First-principles data

With r²SCAN+D3, we obtain for cubic SrTiO3 [Pm-3m] a formation energy of -3.50 eV atom⁻¹. As measured, it has a formation enthalpy of -398.9 kcal/mol.